r²SCAN gives an O atom (bonded to 3 In and 1 Ga; 3.26 Å from the defect) at interstitial H (charge +1; as a hydroxyl; nearest metals Zn at 2.5 Å, Zn at 2.5 Å, In at 2.6 Å, In at 2.8 Å and In at 3.1 Å) in amorphous-phase InGaZnO4 (remark: such values missed their lab check; a learned potential made the glass; includes a lasting rearrangement of the glass) a quadrupole coupling C_Q of ¹⁷O of 2.89 MHz and a field-gradient asymmetry η of 0.62.